Computed values

B82 InNi2, at 2 GPa; TPSS; average DOS within approximately ±0.2 eV of the Fermi level: 0.676 states/eV per atom
SnSTe in P63mc, on the lattice of WSTe; r²SCAN; average DOS within approximately ±0.2 eV of the Fermi level: 0.548 states/eV per atom
FeRuAl2O6 in R3; PBEsol (remark: doubtful); average DOS within approximately ±0.2 eV of the Fermi level: 0.745 states/eV per atom; spin polarization near the Fermi level: -7.62 %; maximum atom-resolved spin moment: 3.419 Bohr magnetons
AlB2-type vanadium diboride in P6/mmm; revPBE; average DOS within approximately ±0.2 eV of the Fermi level: 0.412 states/eV per atom; average Fermi velocity: 4.829 10⁵ m/s
WTiO5 in Amm2, +4.5% uniaxial strain along [001]; revPBE (remark: doubtful); average DOS within approximately ±0.2 eV of the Fermi level: 0.079 states/eV per atom
Nb2TiN3 in I4/mmm; PBE; average DOS within approximately ±0.2 eV of the Fermi level: 0.474 states/eV per atom
ordered Hf0.5Ti0.5N in P4/mmm, +3% biaxial strain in the (001) plane, other dimensions held; PBEsol; average DOS within approximately ±0.2 eV of the Fermi level: 0.430 states/eV per atom; average Fermi velocity: 7.094 10⁵ m/s; energy difference ΔE with respect to the unstrained lattice: 37.45 meV/atom; mean in-plane stress σ∥ (positive = tensile): 18.04 GPa
palladium monosilicide (PdSi) in F-43m, at 12 GPa; PBE; average DOS within approximately ±0.2 eV of the Fermi level: 0.402 states/eV per atom; average Fermi velocity: 10.39 10⁵ m/s
WReO6, sheet; PBEsol; average DOS within approximately ±0.2 eV of the Fermi level: 0.278 states/eV per atom
AlBe in P-6m2; LDA; average DOS within approximately ±0.2 eV of the Fermi level: 0.390 states/eV per atom; average Fermi velocity: 11.28 10⁵ m/s
Al2In2NAs3 in Pm, -2.4% uniaxial strain along [100]; LDA; average DOS within approximately ±0.2 eV of the Fermi level: 0.082 states/eV per atom; energy difference ΔE with respect to the unstrained lattice: 2.136 meV/atom; uniaxial stress (tension positive): -1.293 GPa
NiPdGeSi in Pm, +1.8% shear strain between [100] and [010]; LDA; average DOS within approximately ±0.2 eV of the Fermi level: 0.258 states/eV per atom; energy difference ΔE with respect to the unstrained lattice: 1.398 meV/atom; shear stress σs: 1.844 GPa
Al3CuIr in P3m1; SCAN; average DOS within approximately ±0.2 eV of the Fermi level: 0.191 states/eV per atom
Sr2IrPdO6 in I4/m; revTPSS; average DOS within approximately ±0.2 eV of the Fermi level: 0.331 states/eV per atom; spin polarization near the Fermi level: 0.20 %; maximum atom-resolved spin moment: 1.284 Bohr magnetons
TaNi3Cu3Ga in Pmmm, -1.6% uniaxial strain along [100]; PBE; average DOS within approximately ±0.2 eV of the Fermi level: 1.051 states/eV per atom; energy difference ΔE with respect to the unstrained lattice: 0.699 meV/atom; uniaxial stress (tension positive): -0.762 GPa
cobalt metastannate (CoSnO3) in R-3; rev-vdW-DF2 (remark: not the ground state; doubtful); average DOS within approximately ±0.2 eV of the Fermi level: 0.247 states/eV per atom
MoTa in Cmmm; PBEsol; average DOS within approximately ±0.2 eV of the Fermi level: 0.708 states/eV per atom; average Fermi velocity: 6.639 10⁵ m/s
Cu3Ir3V2 in P-4m2, at 15 GPa; PBEsol; average DOS within approximately ±0.2 eV of the Fermi level: 0.943 states/eV per atom
hcp niobium; PBEsol; average DOS within approximately ±0.2 eV of the Fermi level: 1.355 states/eV per atom
HfZrCu in I4mm; PBE; average DOS within approximately ±0.2 eV of the Fermi level: 0.544 states/eV per atom; average Fermi velocity: 3.923 10⁵ m/s
Mg3Zn in Pm-3m; PW91; average DOS within approximately ±0.2 eV of the Fermi level: 0.410 states/eV per atom; average Fermi velocity: 10.83 10⁵ m/s
CuAlO2 in I4mm, at 8 GPa; PBE+D3(BJ); average DOS within approximately ±0.2 eV of the Fermi level: 0.316 states/eV per atom; average Fermi velocity: 3.143 10⁵ m/s
SnPdAg2 in P3m1, on the lattice of Ag2CuSn; PBE+rVV10L; average DOS within approximately ±0.2 eV of the Fermi level: 0.308 states/eV per atom
Zr6CN3 in R3, +2.25% uniaxial strain along [0001]; LDA; average DOS within approximately ±0.2 eV of the Fermi level: 0.600 states/eV per atom; energy difference ΔE with respect to the unstrained lattice: 6.767 meV/atom; uniaxial stress (tension positive): 6.840 GPa
FeCd2ClBr5 in P3m1, -2.25% biaxial strain in the (0001) plane; PBE+rVV10L; average DOS within approximately ±0.2 eV of the Fermi level: 0.367 states/eV per atom; spin polarization near the Fermi level: -100 %; maximum atom-resolved spin moment: 3.497 Bohr magnetons
SnCu6Sb in Pmm2, +1.5% uniaxial strain along [001]; PBE; average DOS within approximately ±0.2 eV of the Fermi level: 0.224 states/eV per atom; uniaxial stress (tension positive): 1.102 GPa
BaPd2P2 in P4/mmm; LDA (remark: doubtful); average DOS within approximately ±0.2 eV of the Fermi level: 0.335 states/eV per atom
Ni3PtGe2Si2 in Pm; PBEsol; average DOS within approximately ±0.2 eV of the Fermi level: 0.298 states/eV per atom
Bi2AlTlHf in P-4m2; revPBE; average DOS within approximately ±0.2 eV of the Fermi level: 0.686 states/eV per atom
ordered Si2.5Ge0.5C2 in R3m, at 5 GPa; GFN1-xTB (tight binding); average DOS within approximately ±0.2 eV of the Fermi level: 0.166 states/eV per atom
MgPd6Au in P4/mmm; PBEsol; average DOS within approximately ±0.2 eV of the Fermi level: 1.041 states/eV per atom
TiScLa2O6 in P4/mmm; PBE; average DOS within approximately ±0.2 eV of the Fermi level: 0.411 states/eV per atom